Computed values

Crystal, Space group, Theory, Density [g/cm³], Mean distance to the nearest neighbour [Å], Lattice constant a [Å], Lattice constant b [Å], Lattice constant c [Å], Β of the conventional cell [°], lab value
SiC, "Pm, monoclinic", PBE, 3.017, 1.801, 5.605, 3.019, 10.44, 90.45, "SiC (phase not stated): density 3.18 g/cm³ (ceramic, sintered)"
Ge2SnN4, "Cc, monoclinic", PBE, 5.901, 1.885, 7.004, 10.16, 6.125, 124.3, -